Simulation summary

[r2SCAN+rVV10] GeSb2Se4, isolated sheet: calculated energy band gap = 0.27 eV
[DFT (r2SCAN)] FeIrMoPb (space group R3m) (remark: doubtful): calculated energy band gap = 0.00 eV
[hybrid DFT (HSE06)] yttrium sulfide (space group Fddd): calculated energy band gap = 2.73 eV; vs experiment: Y2S3 (monoclinic, P21/m): band gap = 2.58 eV
[B3LYP] AlKSe2 (space group I4/mcm), -1.2% biaxial strain in the (001) plane: calculated energy band gap = 4.40 eV
[DFT (PBEsol)] Fe2La2O3S2 (space group I4/mmm), spins ferromagnetic: calculated energy band gap = 0.00 eV
[mBEEF] F6IrY (space group R-3): calculated energy band gap = 2.79 eV
[LAK] In2GaB2N5 (space group Cm): calculated energy band gap = 1.65 eV
[DFT (PBEsol)] BFe5Ge2 (space group I4/mcm): calculated energy band gap = 0.00 eV
[DFT (r2SCAN)] ordered InP0.5As0.5 (space group Pm), +0.8% biaxial strain in the (001) plane: calculated energy band gap = 0.44 eV
[DFT (PBEsol)] Nb7Ni (space group R-3m): calculated energy band gap = 0.00 eV
[HSE06+D3(BJ)] C8H8I4 (space group P21/c), +3% uniaxial strain along [010], other dimensions held: calculated energy band gap = 3.52 eV
[HSE06+D3(BJ)] C6H5ClN2 (space group P-1): calculated energy band gap = 3.51 eV
[hybrid DFT (HSE06)] ordered Mo0.5W2.5Ir2Ni (space group Cm), -2.4% biaxial strain in the (001) plane: calculated energy band gap = 0.00 eV
[PBEsol0] AsB2In4P5 (space group P3m1) (remark: doubtful: the k-mesh, or the interpolation on it, may be too coarse): calculated energy band gap = 0.52 eV
[MS0] Nb4Ag3Au5 (space group I4mm): calculated energy band gap = 0.00 eV
[rMS-RPBEl] C12H8AgN5O3 (space group C2): calculated energy band gap = 1.83 eV